{"compound": "Y2Sc4AlInN8", "space_group": "P-1", "method": "MACE-MPA-0 (machine-learned potential)", "volume per atom [Å^3/atom]": 12}
{"compound": "(11-20)-oriented B2NP surface", "space_group": "P3m1", "system": "slab thickness = 8.6 Å", "method": "GGA-PBE", "VBM depth below vacuum [eV]": 4.7}
{"compound": "SnPb3S2Se2", "system": "sheet", "method": "HSE06@PBE", "remark": "doubtful", "electron affinity χ [eV]": 2.9}
{"compound": "(0001)-oriented dhcp Co surface", "system": "slab thickness = 9.9 Å", "method": "GGA-PBEsol", "net spin moment [μB per atom]": 1.6}